First-principles data

a-Ga-Zn-O (cation ratio Ga:Zn = 2:1), Zn atom (bonded to 4 O at 1.91 to 2.11 Å), pristine, quenched model 2 by LAK on r²SCAN geometries (remark: such values missed their lab check; a learned potential made the glass) -> ⁶⁷Zn quadrupole coupling C_Q (eQV_zz/h) 21.6 MHz
polar o-phase of Hf₀.₅Zr₀.₅O₂ (Pca2₁), one Hf₁₆Zr₁₆O₆₄ quasi-random supercell as a single-domain (011) film, equibiaxial strain of -1%, Voigt axes set with 1 on the long axis and 3 on the polarization vector counted from the fluorite structure by PBEsol (remark: not checked against measurements) -> elastic stiffness constant C11 411 GPa, elastic stiffness constant C22 404 GPa, elastic stiffness constant C33 385 GPa, elastic stiffness constant C23 137 GPa, elastic stiffness constant C13 130 GPa, elastic stiffness constant C12 167 GPa
reaction 15/4 [AlH(CH3)2]2(g) + TiI4(g) → Al3Ti(s) + 4 Al(CH3)2I(g) + 1/2 AlH2(CH3)(g) + 13/2 CH4(g) by r²SCAN+rVV10//rev-vdW-DF2 (remark: this method missed its lab check, putting depositions too far uphill) -> electronic reaction energy ΔE_r -2.92 eV, thermodynamic driving force as ΔG of reaction at 200 °C, each gas at 1 bar -6.37 eV, thermodynamic driving force as ΔG of reaction at 300 °C, each gas at 1 bar -7.13 eV, thermodynamic driving force as ΔG of reaction at 400 °C, each gas at 1 bar -7.88 eV
CH₃CH* + O* → CH₂CH* + OH* step on the (111) surface of Cu by rev-vdW-DF2 -> d(C–H) at the transition state for the bond being cleaved 1.29 Å, d(H–O) at the transition state for the incipient bond 1.38 Å, ν‡ (magnitude of the imaginary frequency, fixed slab) 1214 cm⁻¹, net atomic Bader charges summed over the adsorbate in the transition state -1.05 e, ZPE correction to the forward barrier -0.12 eV
beta-Ga2O3 (C2/m), La on Ga's site, octahedral Ga site, neutral, 1e20 defects/cm³, averaged over directions by r²SCAN + T-matrix and Boltzmann transport (remark: this method missed its lab check) -> phonon thermal conductivity at 300 K with mean free paths limited to 20 nm by boundary scattering 5.11 W/m·K, phonon thermal conductivity at 300 K with mean free paths limited to 100 nm by boundary scattering 7.51 W/m·K, phonon thermal conductivity at 300 K with mean free paths limited to 1000 nm by boundary scattering 10.4 W/m·K
α-quartz SiO₂, Ga_Si, charge +1, spin 1, about C1 symmetry, nucleus: Si with 4 O at 1.58 to 1.69 Å, 1.69 Å from the atom with the most spin, the lower in isotropic coupling's size of 2 such by r²SCAN on HSE06 geometries (remark: HSE06, which gave the structure, may spread the hole too far; the isotropic part lacks core polarization) -> ²⁹Si isotropic hyperfine coupling constant 14.4 MHz, anisotropic ²⁹Si hyperfine constant b (A∥ = a + 2b) 0.25 MHz
bare MgO(100), F atom (bonded to W; one of 2 alike) of intact adsorbed WF6, coverage 0.71 per nm² by r²SCAN+rVV10 (remark: a bond of the surface opens) -> F–W bond length 1.86 Å, height h above the top non-H atom of the adsorbate-free slab 3.9 Å
the gas-phase dissociative ionization e⁻ + GeF(OH)3 → GeF(OH)2⁺ + OH + 2 e⁻ by ωB97M-V//ωB97X-D3(BJ) (remark: not checked against measurements) -> thermodynamic threshold energy at 0 K 12.81 eV
Co(PF₃)₃ on the Co/Si-terminated (100) surface of CoSi by rev-vdW-DF2 (remark: some starts fell apart, so it may be short-lived) -> net QTAIM charge on the adsorbate -0.66 e, Δφ on adsorption at 1.56 nm² per adsorbate 0.59 eV, highest adsorbate normal-mode frequency (harmonic approximation) 841 cm⁻¹
the reaction cyclo[CH(SiI2)CHCHCHCH]* → cyclo[CH(SiI)CHCHCHCH]* + I* on Ni/Si-terminated NiSi(111) by rev-vdW-DF2 (remark: this method missed its lab check) -> activation barrier relative to the adsorbed reactant 0.13 eV
wurtzite ZnO with 25% Cd on the cation sublattice, film orientation (0001), +1% biaxial strain, Zn₃₆Cd₁₂O₄₈ simulation cell, one quasi-random structure by r²SCAN+rVV10 -> density ρ 6.068 g cm⁻³, effective frequency of polar phonons polarized perpendicular to c 382 cm⁻¹, effective polar phonon frequency along c 345 cm⁻¹
sinoite (Si₂N₂O), O_N–V_Si, lowest formation energy configuration for each q by DD-r²SCAN (remark: not checked against measurements) -> relaxation volume of the defect with charge +1, electron chemical potential at the VBM -11.4 Å3, relaxation volume (charge state +1, electron reservoir at the CBM) -1.3 Å3, dE_f/dε_∥ ((001) biaxial strain, tension positive, charge state +1, E_F = E_VBM) 335 meV/%, slope of defect formation energy vs. tensile strain, uniaxial stress along [100], charge +1, Fermi level at the valence band edge 116 meV/%
wet-etch step in which aqueous F⁻ breaks the Si-O bond of the SiO₂ cluster model Si(OSiH₃)(OH)₂-OSiH₃, with 3 extra explicit water molecules and 1 M etchant, via an associative route by r²SCAN-D4/SMD//B3LYP-D4 (remark: this method missed its lab check; the change with temperature is unreliable) -> common logarithm of the transition-state theory (TST) rate per bond per second in 1 molar etchant at 80 °C 2.9
wurtzite Al0.75Sc0.25N with Gd on 12.5% of the cation sites, stress-free, one quasi-random Al30Sc12Gd6N48 cell, uniform polarization reversal through the layered hexagonal structure by r²SCAN -> spontaneous polarization P_s (half the switched charge along c) 105.5 μC/cm2
bare Ru(0001) as against amorphous SiO₂ with 4.1 × 10¹⁴ OH/cm², initial uptake of tricarbonyl(trimethylenemethane)ruthenium after the inhibitor 3-hexyne (100 Pa; a full layer wherever it stays), at 10 Pa precursor by transition-state theory on optB88-vdW//r²SCAN+rVV10 (no better than guessing on published processes) (remark: r2SCAN+rVV10 missed its lab check on sticking probabilities; first steps on ideal surfaces, not a film's selectivity; one patch of a glass that a learned potential made; the reference surface relaxed to a lower form; the slab has a lower form; this approach missed its lab check on selectivity; uptake on Ru(0001) is rough) -> log10(R_Ru(0001)/R_SiO₂) for uptake at 150 °C -17.3
O-site F in amorphous In-Ga mixed oxide ([In]:[Ga] = 2:1), O site, first coordination shell in the undefected structure: 2 Ga (1.86, 1.94 Å) + 1 In (2.26 Å) by HISS (remark: a learned potential made the glass; not checked against measurements; one site in one model; includes a lasting rearrangement of the glass) -> (+1/−1) thermodynamic transition level below the conduction band edge -0.95 eV